Computed values

Crystal  Space group  Case  Method  Remark  Result
α-Al2O3 (0001) (hydroxylated, bridging OH: 15.3 nm⁻²)  -  F atom (in F5W; bonded to W; accepting an H bond from O; one of 4 alike) of the adsorbed product of the step O-H* + WF6 → O-WF5* + HF, surface concentration Γ = 0.73 nm⁻²  HSE06 ΔSCF on r²SCAN+rVV10 geometries  its lab check passed, but had no case like this; the product may have lower forms  F 1s XPS binding energy referred to the vacuum level of the surface before adsorption and calibrated to a single measured peak 689.94 eV
lone rhodium adatom at a B step on Rh(111) whose edge has copper in every second site  -  -  RPBE  the adatom is metastable, as it's lower once it enters or rearranges the surface; the added element's arrangement is assumed  energy at the lower step edge relative to the terrace -0.718 eV
TaN  P-6m2, No. 187  self-supporting film (orientation (0001), thickness 0.72 nm), 5-layer slab, Ta-terminated on both sides  RPBE on rescaled r²SCAN geometries  functionals differ widely on its moments  maximum atomic magnetic moment 0.00 μB
gaseous HfCl(NMe2)  -  name: chloro(dimethylamido)hafnium  ωB97X-D3(BJ)  -  distance between Hf and Cl 2.337 Å; distance between Hf and N 1.987 Å; Cl–Hf–N angle 134 °
N2H4(ads) → 2 NH2(ads) on Ir(111) with 13.6 preadsorbed F atoms per nm²  -  in-plane cell area 1.03 nm²  r²SCAN+rVV10//rev-vdW-DF2  the same calculation in rev-vdW-DF2 missed its lab check on clean surfaces' barriers; no saddle, and the path may rise further  peak energy of the proposed reaction pathway with respect to the adsorbed reactant 0.99 eV; energy at the proposed path's maximum minus that of the non-interacting adsorbed products 0.79 eV
non-crystalline In–Ga–Zn oxide with [In]:[Ga]:[Zn] = 2:1:2  -  In atom (bonded to 6 O; 3.57 Å from the defect) at interstitial H (charge -1; as H on metal; nearest metals Ga at 1.7 Å, Ga at 1.8 Å, In at 2.7 Å, Zn at 3.0 Å and Ga at 3.3 Å)  LAK on r²SCAN geometries  such values missed their lab check, which had only other elements; a learned potential made the glass; usually not the lowest form at this charge  ¹¹⁵In NQCC (C_Q) 171 MHz
solution reaction H2O + Si(OH)3(OS(O)2(OH)) → H2SO4 + Si(OH)4 (solvent: water)  -  undissociated solutes at 1 mol L⁻¹ in pure water, no explicit solvent molecules  ωB97M-V/C-PCM//B3LYP-D4  checked against only a few measurements  ΔG at 25 °C -14.3 kJ mol⁻¹
rock salt ScSb  -  r2SCAN-relaxed structure  LAK + Boltzmann transport with a constant mean free path  not checked against measurements; without dispersion, so weakly bound layers or chains may lie too far apart  transverse orbital magnetoresistance Δρ/ρ at Bλ = 100 T nm (averaged over three axes) 1.2 %; transverse orbital magnetoresistance Δρ/ρ at Bλ = 1000 T nm (averaged over three axes) 68 %; three-axis-averaged longitudinal orbital magnetoresistance at Bλ = 100 T·nm 0.098 %; three-axis-averaged longitudinal orbital magnetoresistance at Bλ = 1000 T·nm 1.7 %